Task: estimate the DFT (LDA) result for strontium-doped ZrO$_{2}$ in the polar Pca2_1 phase, Sr on 6.25% of cation sites with compensating V_O on 3.12% of O sites ((001) film at 0% biaxial strain, one quasi-random Zr30Sr2O62 cell, uniform polarization reversal with oxygen crossing the cation planes, through Pbcm) (remark: the same calculation in r2SCAN+rVV10 missed its lab check; real films switch at far lower fields).
Answer: E$_{c}$ (intrinsic, max. path slope, forward) 16.0 MV/cm and intrinsic coercive field from the maximum slope of the switching path, backward 16.0 MV/cm

Task: estimate the r2SCAN+rVV10 result for yttrium-doped HfO$_{2}$ in the polar Pca2_1 phase, Y on 6.25% of cation sites with compensating V_O on 1.56% of O sites ((001) film at +2% biaxial strain, one quasi-random Hf30Y2O63 cell, uniform polarization reversal with oxygen crossing the cation planes, through Pbcm) (remark: this method missed its lab check; real films switch at far lower fields).
Answer: E$_{c}$ (intrinsic, max. path slope, forward) 17.6 MV/cm and intrinsic coercive field from the maximum slope of the switching path, backward 17.1 MV/cm

Task: estimate the DFT-PBEsol result for w-Al$_{0.67}$Sc$_{0.33}$N:(Si,C) with Si substituting 8.33% of cations and C substituting 8.33% of anions (stress-free, one quasi-random Al28Sc16Si4C4N44 cell, uniform polarization reversal through the layered hexagonal structure) (remark: the same calculation in r2SCAN+rVV10 missed its lab check; real films switch at far lower fields).
Answer: E$_{c}$ (intrinsic, max. path slope, forward) 11.7 MV/cm and intrinsic coercive field from the maximum slope of the switching path, backward 11.1 MV/cm

Task: estimate the DFT (LDA) result for wurtzite AlN with Mg on 25% of the cation sites and Sn on 25% of the cation sites (stress-free, one quasi-random Al24Mg12Sn12N48 cell, uniform polarization reversal through the layered hexagonal structure) (remark: the same calculation in r2SCAN+rVV10 missed its lab check; real films switch at far lower fields).
Answer: E$_{c}$ (intrinsic, max. path slope, forward) 22.1 MV/cm and intrinsic coercive field from the maximum slope of the switching path, backward 21.4 MV/cm

Task: estimate the DFT (r2SCAN) result for polar o-ZrO$_{2}$ co-doped on the cation sublattice with Ge (3.12%) and Ce (3.12%) (stress-free, one quasi-random Zr30GeCeO64 cell, uniform polarization reversal with the polar and spacer layers swapping roles) (remark: the same calculation in r2SCAN+rVV10 missed its lab check; real films switch at far lower fields).
Answer: E$_{c}$ (intrinsic, max. path slope, forward) 7.6 MV/cm and intrinsic coercive field from the maximum slope of the switching path, backward 6.3 MV/cm

Q: What does DFT (r2SCAN) give for polar o-ZrO$_{2}$ co-doped on the cation sublattice with Mg (3.12%) and Ta (6.25%) (stress-free, one quasi-random Zr29Ta2MgO64 cell, uniform polarization reversal through the tetragonal structure) (remark: the same calculation in r2SCAN+rVV10 missed its lab check; real films switch at far lower fields)?
A: The E$_{c}$ (intrinsic, max. path slope, forward) is 8.7 MV/cm and the intrinsic coercive field from the maximum slope of the switching path, backward is 9.7 MV/cm.

Q: What does DFT (r2SCAN) give for polar o-HfO$_{2}$ co-doped on the cation sublattice with Si (3.12%) and Sn (3.12%) (stress-free, one quasi-random Hf30SiSnO64 cell, uniform polarization reversal through the tetragonal structure) (remark: the same calculation in r2SCAN+rVV10 missed its lab check; the tetragonal structure is distorted; real films switch at far lower fields)?
A: The E$_{c}$ (intrinsic, max. path slope, forward) is 11.9 MV/cm and the intrinsic coercive field from the maximum slope of the switching path, backward is 13.1 MV/cm.

Q: What does DFT-PBEsol give for gadolinium-doped HfO$_{2}$ in the polar Pca2_1 phase, Gd on 6.25% of cation sites with compensating V_O on 1.56% of O sites ((001) film at +1% biaxial strain, one quasi-random Hf30Gd2O63 cell, uniform polarization reversal through the tetragonal structure) (remark: the same calculation in r2SCAN+rVV10 missed its lab check; the tetragonal structure is no minimum here, so the path may pass by others; real films switch at far lower fields)?
A: The E$_{c}$ (intrinsic, max. path slope, forward) is 13.4 MV/cm and the intrinsic coercive field from the maximum slope of the switching path, backward is 11.7 MV/cm.